Computed values

According to optB88-vdW on rev-vdW-DF2 geometries, an ordered monolayer of the phosphonic acid C6H2F5O3P (R-PO(OH)2 → RPO3H* + ½ H2, R = pentafluorophenyl) on bare Au(111) (2.75 molecules per nm², 1 per cell) (remark: this kind of calculation missed its lab check; such changes were mostly too negative; noisy by about 0.05 eV; without the herringbone reconstruction) has a work function difference (coated minus uncoated) of 0.63 eV. At the r²SCAN+rVV10 on rescaled r²SCAN geometries level, carbon trapped by the nitrogen vacancy in TiN (Fm-3m, No. 225) (C adjacent to 6 Ti, counting the cost of creating the vacancy, diamond as C source, pure N as sink for the removed atom) (remark: not checked against measurements) shows a solution energy E_sol excluding zero-point energy of 1.70 eV. According to ωB97X-D3(BJ), gaseous La(SiMe3)Cl2⁺ (doublet, cation of: dichloro(trimethylsilyl)lanthanum) has a La partial atomic charge (Hirshfeld) of 0.97 e, a Hirshfeld charge of the Si(CH3)3 ligand of 0.52 e, a Hirshfeld charge per Cl atom of -0.24 e, an integrated spin density on the La atom (Hirshfeld partitioning) of 0.27, a Hirshfeld spin population of the SiMe3 ligand of 0.68 and a Hirshfeld spin population per Cl atom of 0.02. According to r²SCAN+rVV10, the reaction F* + H* → HF(g) (recombinative desorption) at facing atoms of two dimer rows (Si-F and Ge-H) on otherwise clean silicon (001)-(2×1) surface (periodic surface cell, 2.36 nm²) (remark: a bare dimer is flat rather than buckled in some state) has a ΔZPE‡ of -0.09 eV. At the DD-PBE0 on HSE06 geometries level, Mn on Ga's site in zinc-blende GaAs (F-43m) (charge 0, spin 2, about C3v symmetry, nucleus: Ga with 4 As at 2.45 to 2.46 Å, 4.0 Å from the atom with the most spin, mean of 3 alike) (remark: the isotropic part lacks core polarization) shows a ⁶⁹Ga isotropic hyperfine coupling of 17.1 MHz and a b(⁶⁹Ga) (axial hf term, A∥ = a + 2b) of -0.12 MHz. According to ωB97X-D3(BJ), the reactant complex of the gas-phase insertion W(CH3)6 + SiH2 → W(SiH2CH3)(CH3)5 (singlet) has a W–C separation for the bond that undergoes scission in the reaction of 2.20 Å, a MBO of the W–C bond that breaks in the reaction of 0.93, a distance between the W and Si atoms that become bonded in the reaction of 4.58 Å, a Mayer bond order of the W–Si bond formed in the reaction of 0.05, a distance between the Si and C atoms that become bonded in the reaction of 2.51 Å and a Mayer bond order of the Si–C bond formed in the reaction of 0.29. According to G0W0@r²SCAN + r²SCAN relaxation energies, H replacing P in ordered In0.5Al0.5P (P-4m2, No. 115) (remark: a charge may not be stable; not converged with the cell's size; not checked against measurements) has a (-1/-2) double acceptor level above the valence band of 2.14 eV. According to r2SCAN, In2O3 (Ia-3) with S on 1.04% of the O sites (4.8×10²⁰ cm⁻³) (periodic array of neutral dopants, at the undoped r2SCAN lattice, no spin-orbit coupling) (remark: not checked against measurements) has a theoretical bandgap of the undoped material of 1.647 eV. At the PBE0-D3(BJ)//ωB97X-D3(BJ) level, the gas-phase dissociative ionization HfCl3(hmds) + e⁻ → HfCl3 + hmds⁺ (rearranged) + 2 e⁻ (hmds: bis(trimethylsilyl)amido) (remark: not checked against measurements) shows a thermochemical threshold at 0 K of 10.56 eV. According to HSE06, an O vacancy with 2 N in place of 2 O beside it near the interface of amorphous Al2O3 on ZnO(11-20) (0.5 Å into the amorphous Al2O3 from interface 1) (remark: one site in one model; shallow levels aren't counted; a nearby site is lower; a lower state of another sort isn't counted) has a q(E_F = E_VBM), ZnO of 2 e and a stable defect charge state at E_F = E_C of ZnO of 0.00 e. At the r²SCAN+rVV10 level, an unsupported (101) nanosheet comprising 6 cationic layers of t-Hf0.5Zr0.5O2 (P42/nmc) (indexed on a 3.6 × 3.6 × 5.2 Å cell, Hf and Zr in alternate planes, bare, doped with 1 Y for Hf and 1 interstitial H per 45 Å² cell, dopants in the second cation layer) (remark: not checked against measurements; the doped film is only metastable) shows an incorporation energy of Y from bixbyite Y2O3 and H2O, with monoclinic HfO2 as by-product of -0.272 eV per Y and a doping-induced change in the vacuum level difference (dopant-side surface minus opposite surface) of 0.02 eV. At the r2SCAN level, an O atom (bonded to 4 In; 3.23 Å from the defect) at interstitial H (charge +1; as a hydroxyl; nearest metals In at 2.5 Å, Ga at 2.5 Å, Zn at 2.9 Å, In at 2.9 Å and In at 3.1 Å) in amorphous In-Ga-Zn oxide (In:Ga:Zn = 5:1:3) (remark: not checked against measurements; a learned potential made the glass; includes a lasting rearrangement of the glass; without the cell's charged background, about 0.2 eV higher per unit of positive charge; with the core hole its sign may differ) shows an initial-state contribution to the O 1s binding energy shift from the average over O atoms in the defect-free film of 0.39 eV and an initial-state ΔBE(O 1s) vs. the same atom without the defect of 0.16 eV.